Computed values

crystal, case, theory, remark, passivation reaction energy (negative if exothermic) exchanging atoms with hcp Zn and α-Ga (Fermi level at mid-gap of Al0.25Ga0.75N) [eV]
a Ga dangling bond (backed by three N) with Zn in place of the Ga near the interface of Al2O3 on Al0.25Ga0.75N(0001), "0.8 Å into the Al0.25Ga0.75N from interface 1, the Ga face, (0001), of Al0.25Ga0.75N against Al2O3", DFT-r2SCAN, one site in one model; not checked against measurements, 0.27